{"formula": "Zr10Al7", "sg": "P-31m", "xc": "DFT-PBEsol", "atomic volume [Å3/atom]": 20}
{"formula": "ordered In0.25Ga0.75N", "sg": "#8", "case": "under biaxial strain of +1.5% in the (100) plane", "xc": "DFT-PBE", "atomic volume [Å3/atom]": 13}